crystal, symmetry, system, theory, wavenumber below which vibrational modes carry 50% of the heat current [cm-1], wavenumber below which vibrational modes carry 90% of the heat current [cm-1]
BaGaAsO, P6_3mc, 600 K, DFT-r2SCAN, 55, 129
chalcopyrite ZnSnP2, I-42d, at 300 K, DFT-r2SCAN, 52, 102
Gd5Ru2O12, C2/m, 300 K, DFT-r2SCAN, 57, 203
BaNb4O6, P4/mmm, 300 K, DFT-r2SCAN, 123, 307
Ba5Ti2N6, P-1, at 600 K, DFT-r2SCAN, 39, 381
AgGaGeSe4, I-4, 300 K, r²SCAN+rVV10, 27, 61
ZnMn2SnO6, R3, 300 K, r²SCAN+U, 61, 141
Sr6YRh(BO3)6, R-3, 600 K, DFT-r2SCAN, 53, 150
ZnFe(PO4)2, P2_1/m, 300 K, r²SCAN+U, 54, 163
6H-perovskite Ba3ZrIr2O9, -, 600 K, DFT-r2SCAN, 57, 231
Sr2Zr7O16, R-3, at 300 K, DFT-r2SCAN, 75, 152
AgMgGaSe3, Cm, 300 K, r²SCAN+rVV10, 29, 100
CeSI, Pbca, 600 K, r²SCAN+rVV10, 38, 204
ε-GaSe, -, 600 K, r²SCAN+rVV10, 49, 102
Zr2RuPtSb2, I-42d, 600 K, DFT-r2SCAN, 61, 148
DyWB4, Pbam, 300 K, DFT-r2SCAN, 86, 136
CeOs4B4, P4_2/n, 600 K, DFT-r2SCAN, 72, 158
BiPdSbO6, P-31c, at 300 K, DFT-r2SCAN, 64, 218
MnSbSe2I, C2/m, 300 K, r²SCAN+rVV10, 35, 99
InAlSeS2, Cmc2_1, 300 K, r²SCAN+rVV10, 38, 114
RhSbSe, P2_13, 600 K, DFT-r2SCAN, 67, 147
AgAuSe4, P2/c, at 300 K, DFT-r2SCAN, 24, 61
Zn2CrV3O8, R-3, 600 K, r²SCAN+U, 76, 221
pyrite-type PtN2, -, 300 K, DFT-r2SCAN, 122, 205
Ca3Al2O6, I4/mmm, 300 K, DFT-r2SCAN, 134, 468
Sr2ZnP2, Cmc21, at 300 K, r²SCAN+rVV10, 50, 153
ZnNiAl4O8, R3m, 600 K, r²SCAN+U, 125, 464
HfTi2Pd4Sb4, I-42m, 300 K, DFT-r2SCAN, 40, 85
ZnSeO3, P2_1/c, 600 K, DFT-r2SCAN, 42, 207
CaZn7O8, P3m1, 300 K, DFT-r2SCAN, 64, 154
SrCaZnSbP, Cmc2_1, 300 K, r²SCAN+rVV10, 39, 126
sigma-Ni2P2O7, P21/c, at 600 K, r²SCAN+U, 70, 274